First-principles data

| compound | symmetry | case | functional | remark | surface energy per unit area [J m-2] |
|---|---|---|---|---|---|
| Nb$_2$Fe$_3$Al | P6$_3$/mmc, hexagonal | (10$\bar{1}$3)-oriented surface | DFT-r2SCAN | - | 2.64 |
| C2H4O2SeS | Pc | (11-1) surface | r2SCAN+rVV10 | - | 0.27 |
| Co$_5$Al$_6$ | Immm, orthorhombic | (100)-oriented surface | DFT-r2SCAN | - | 2.19 |
| hcp Y | P6$_3$/mmc, hexagonal | (20$\bar{2}$1)-oriented surface | DFT-r2SCAN | - | 1.04 |
| YIrSi | P213 | (221) surface | DFT-r2SCAN | - | 1.80 |
| NiIrSi | F-43m | (111) surface, no spin | DFT-r2SCAN | - | 2.08 |
| NaBi2FeO6 | P21 | (102) surface | r2SCAN+U | - | 0.78 |
| ScCoAl | Amm2, orthorhombic | (102)-oriented surface | DFT-r2SCAN | - | 1.76 |
| Pd6B | C2/c | (001) surface | DFT-PBEsol | - | 1.57 |
| ScNi2In | Fm-3m | (110) surface, no spin | DFT-r2SCAN | - | 1.44 |
| Tl$_2$CdSnS$_4$ | I$\bar{4}$2m, tetragonal | (110)-oriented surface | r2SCAN+rVV10 | - | 0.30 |
| PrBi7Sn6O24 | P1 | (1-14) surface | DFT-r2SCAN | may be polar | 0.98 |
| HfTi12Sn3O32 | C2 | (21-1) surface | DFT-r2SCAN | - | 1.25 |
| La$_{27}$Ir$_{17}$Au | P1, triclinic | (01$\bar{1}$)-oriented surface | DFT-r2SCAN | - | 0.76 |
| Cd$_7$Pb$_2$ | R$\bar{3}$m, rhombohedral | (0001)-oriented surface | DFT-r2SCAN | - | 0.40 |
| Zr$_2$Ti$_3$Ge$_4$ | P2$_1$/c, monoclinic | (102)-oriented surface | DFT-r2SCAN | - | 1.91 |
| CaScPd2 | Fm-3m | (331) surface | DFT-r2SCAN | - | 0.99 |
| Ac$_3$Pt$_5$ | P$\bar{6}$2m, hexagonal | (20$\bar{2}$1)-oriented surface | DFT-r2SCAN | - | 1.06 |
| YNi$_4$Zn$_8$ | I4/mmm, tetragonal | (310)-oriented surface, NM calculation | DFT-r2SCAN | - | 1.54 |
| ThNiSn | F-43m | (310) surface, no spin | DFT-r2SCAN | - | 1.47 |
| Cs$_2$TaNiTe$_4$ | C2/c, monoclinic | (101)-oriented surface | r2SCAN+rVV10 | - | 0.26 |
| Ba2SiO4 | Pnma | (001) surface | DFT-r2SCAN | perhaps lowered by a distortion | 0.71 |
| KInBr$_3$ | P$\bar{3}$, trigonal | (12$\bar{3}$0)-oriented surface | r2SCAN+rVV10 | - | 0.24 |
| Nb$_2$PtTe$_6$ | P$\bar{3}$1m, trigonal | (0001)-oriented surface | r2SCAN+rVV10 | - | 0.17 |